spin-polarised G0W0@r2SCAN gives orthorhombic Sr₂Cu₃O₅ (Cmmm) (start: r²SCAN) a G0W0 quasiparticle energy of the lowest unoccupied d level measured from E_C (r2SCAN start) of 0.00 eV.
spin-polarised G0W0@r2SCAN gives rhombohedral BiFeO₃ (start: r²SCAN) a G0W0 quasiparticle energy of the lowest unoccupied d level measured from E_C (r2SCAN start) of 0.00 eV.
spin-polarised G0W0@r2SCAN predicts that spinel ZnMn₂O₄ (start: r²SCAN) has a G0W0 quasiparticle energy of the lowest unoccupied d level measured from E_C (r2SCAN start) of 0.00 eV.
spin-polarised G0W0@r2SCAN gives monoclinic SrFeTeO₆ (C2) (start: r²SCAN) a G0W0 quasiparticle energy of the lowest unoccupied d level measured from E_C (r2SCAN start) of 0.00 eV.